Task: estimate the rev-vdW-DF2//r2SCAN+rVV10 result for a neutral N atom on Si's site in Cl-passivated Si(110) (periodic surface cell, 1.25 nm²) (remark: r2SCAN+rVV10 missed its lab check; includes the strain of a crowded layer).
Answer: segregation energy from the sixth atomic layer to the top atomic layer, with that site's Cl gone to the gas as ½ Cl2 (negative if favourable) -1.20 eV

Q: What does HSE06-D3(BJ)//r2SCAN+rVV10 give for a neutral Se atom on Ge's site in Cl-passivated Ge(110) (periodic surface cell, 1.36 nm²) (remark: r2SCAN+rVV10 missed its lab check; includes the strain of a crowded layer; its electronic state is in doubt)?
A: The segregation energy from the sixth atomic layer to the top atomic layer, with that site's Cl gone to the gas as ½ Cl2 (negative if favourable) is -0.13 eV.